First-principles data

When a vacuum-separated Hf0.5Zr0.5O2 (211) slab containing 5 cation planes and constructed from the antipolar orthorhombic structure (space group Pbca) (indexed with a = 10.0 Å, b = 5.2 Å, c = 5.1 Å, alternating Hf/Zr planes, -1.5% in-plane biaxial strain, unpassivated) is calculated with one-shot HSE06 on r2SCAN+rVV10 orbitals and geometries (remark: this method missed its lab check; the k-mesh can miss a band edge), the depth of the bulk valence band maximum below the higher of the two surface vacuum levels is 8.41 eV and the depth of the bulk valence band maximum below the lower of the two surface vacuum levels is 8.35 eV.

We ran one-shot HSE06 on r2SCAN+rVV10 orbitals and geometries on polar o-HfO2 (100) (bulk Pmn2_1, free-standing slab, 8 cation layers) (indexing cell 3.4 Å × 5.1 Å × 3.8 Å, H2O uptake of 3 per 39 Å² per side) (remark: not checked against measurements; sensitive to the arrangement of H; the k-mesh can miss a band edge) and found that its mean ionization potential (IP) of the top and bottom surfaces is 6.82 eV, its depth of the conduction band minimum below the vacuum level, averaged over both faces is 1.08 eV and its calculated electronic band gap (counting any surface states) is 5.73 eV.

When a freestanding (001)-oriented rutile TiO2 (P42/mnm) film 10 cation layers thick (2×2 slab, coverage of 4 HF per 84 Å² on each face) is calculated with one-shot HSE06 on r2SCAN+rVV10 orbitals and geometries (remark: not checked against measurements; sensitive to the arrangement of H; the k-mesh can miss a band edge), the mean ionization potential (IP) of the top and bottom surfaces is 8.37 eV.